DFT results

ωB97M-V//ωB97X-D3(BJ) run on electron-attachment-induced fragmentation of vapor-phase SbOBr2 into SbOBr⁻ and neutral Br (remark: not checked against measurements) finished: thermochemical threshold at 0 K = -0.85 eV
r²SCAN-D4//ωB97X-D3(BJ) run on loss of F⁻ from IrF3 on gas-phase electron attachment to leave neutral IrF2 (remark: not checked against measurements) finished: thermochemical threshold at 0 K = 0.35 eV